DFT results

Calculations on rhombohedral Ge<sub>3</sub>Ru<sub>4</sub>Si [R3, rhombohedral] (+1% biaxial strain in the (11-20) plane) with PET-MAD-S 1.6 (machine-learned potential) yield a strain energy of 2.481 meV per atom and a half-trace of the in-plane stress tensor (compression negative) of 2.826 GPa.
With MACE-MPA-0 (machine-learned potential), we obtain for MgCu2ZnO4 [Pm] a formation energy from the elements of -1.33 eV per atom.
Calculations on AlSb [Pmmn] (+0.8% biaxial strain in the (100) plane) with SevenNet-0 (machine-learned potential) (remark: doubtful) yield a lowest optical phonon frequency at Γ (imaginary shown as negative) of -52.60 cm-1.
Calculations on tetragonal AlN<sub>2</sub>Y [P4/mmm, tetragonal] with PBEsol yield a density ρ of 5.010 g/cm3, a mean nearest-neighbour (NN) spacing of 2.276 angstrom, an a of 3.237 angstrom, a cell length c of 4.551 angstrom and an average nearest-neighbor distance at the 6-coordinate Y site of 2.285 angstrom.
With PET-MAD-S 1.6 (machine-learned potential), we obtain for tetragonal Ge<sub>2</sub>PbSi [P-4m2, tetragonal] (+0.5% biaxial strain in the (001) plane) a volume of 26.4 A^3/atom.
Calculations on monoclinic HgSeTe<sub>7</sub>Zn<sub>7</sub> [Pm, monoclinic] with PET-OMat-S (machine-learned potential) yield a volume of 29.7 A^3/atom.
Calculations on monoclinic Se<sub>5</sub>TaV [Pm, monoclinic] with LAK (remark: doubtful: it includes the strain energy of another functional's geometry) yield a formation energy from the elements of -0.45 eV per atom.
With r2SCAN, we obtain for rhombohedral AlInO<sub>3</sub> [R-3, rhombohedral] a volume of 10.5 A^3/atom.
Calculations on tetragonal BaGdMn<sub>2</sub>O<sub>5</sub> [P4/mmm, tetragonal] with PBE+U yield a volume of 13.9 A^3/atom.
With r2SCAN, we obtain for trigonal Hf<sub>2</sub>O<sub>6</sub>Zr [P-3m1, trigonal] a conduction-band effective mass of 1.05 m₀.
With rev-vdW-DF2, we obtain for orthorhombic SnTe<sub>2</sub>Zn [Pmn2<sub>1</sub>, orthorhombic] a volume of 32.9 A^3/atom.
With PBE0, we obtain for cubic double perovskite LuNbO<sub>6</sub>Pb<sub>2</sub> a theoretical band-gap energy of 4.53 eV.
With r2SCAN, we obtain for trigonal Al<sub>4</sub>C<sub>4</sub>Zr [P-3m1, trigonal] (at 12 GPa) a (V − V<sub>0</sub>)/V<sub>0</sub> of -5.641 %.
Calculations on orthorhombic N<sub>5</sub>Nb<sub>2</sub>Ta<sub>3</sub> [Amm2, orthorhombic] with r2SCAN yield a d<sub>max</sub> from Nb to its first coordination shell of 2.251 angstrom.
With PBE, we obtain for orthorhombic AuGa<sub>3</sub> [Amm2, orthorhombic] (+4.5% biaxial strain in the (001) plane) a N(E) within ~0.2 eV of E<sub>F</sub> of 0.373 states/eV per atom.
Calculations on quartz-type AsGaO<sub>4</sub> (-3% biaxial strain in the (11-20) plane) with LDA yield a hole effective mass (harmonic mean over directions) of 4.980 m₀.
With PET-MAD-S 1.6 (machine-learned potential), we obtain for trigonal AlBaHSi [P3m1, trigonal] a volume of 21.1 A^3/atom.
Calculations on cubic H<sub>2</sub>Hf with r2SCAN yield an average v<sub>F</sub> of 2.939 10⁵ m/s.
Calculations on B2 LiMg [Pm-3m, cubic] with PET-OMAD-S (machine-learned potential) yield a volume of 19.8 A^3/atom.
With PET-OMat-S (machine-learned potential), we obtain for rhombohedral CuFe<sub>4</sub>Ni<sub>2</sub> [R-3m, rhombohedral] a formation energy from the elements of 0.12 eV per atom.
Calculations on monoclinic Ba<sub>3</sub>Cd<sub>2</sub>Sb<sub>4</sub> [C2/m, monoclinic] (+2% uniaxial strain along [010]) with WC yield a strain energy of 1.382 meV per atom and a uniaxial stress (tension positive) of 0.652 GPa.
Calculations on Cs2VPbCl6 [Fm-3m] (on the lattice of Cs2VPbBr6) with PBE yield a largest local magnetic moment (spin contribution) of 2.483 μB.
Calculations on monoclinic Ga<sub>3</sub>InO<sub>6</sub> [Cm, monoclinic] (+0.8% uniaxial strain along [001]) with PBE (remark: doubtful: the differences between the cells may be largely numerical noise or rounding) yield a conduction-band effective mass of 0.20 m₀.
Calculations on cubic Ba<sub>2</sub>MoO<sub>6</sub>Zr [Fm-3m, cubic] (-1.2% uniaxial strain along [111]) with LDA (remark: doubtful) yield a largest local magnetic moment (spin contribution) of 0.001 μB.